{"formula": "non-crystalline InGaZnO4", "case": "O atom (bonded to 3 In and 1 Ga; 3.98 Å from the defect) at interstitial H (charge -1; as H on metal; nearest metals Zn at 1.7 Å, In at 1.9 Å, Zn at 2.4 Å, In at 3.1 Å and Ga at 3.5 Å)", "xc": "HSE06 on r2SCAN geometries", "remark": "such values missed their lab check; a learned potential made the glass; usually not the lowest form at this charge", "C_Q (e²qQ/h) of ¹⁷O [MHz]": -2.64}